formula, system, theory, remark, share of the named motion in the band [%]
α-cristobalite SiO2(101) with 4.9 single silanols per nm², "band of the bend of OH bonded to Si (mixed with the Si-O stretch of OH bonded to Si; motion of the slab's own bonds; the higher in wavenumber of 2 such; 2 modes per cell) at the reacting site before the step O-SiMe3* + AlMe3 → O-AlMe2* + SiMe4 (earlier: SiMe3(NMe2) binds at O-H and loses NMe2 as HNMe2), 1.6 nm² cell", r2SCAN+rVV10, -, 45
hydroxylated (0001) surface of α-Al2O3 at a bridging OH coverage of 15.3 nm⁻², "band of the bend of CH bonded to two C and Ru (mixed with the bend of OH bonded to two Al; the 5th highest in wavenumber of 5 such; 6 modes per cell) at the reacting site after the step O-H* + RuCp2 → O-Ru(C5H5)* + CpH, 1.4 nm² cell", r2SCAN+rVV10, the product may have lower forms, 66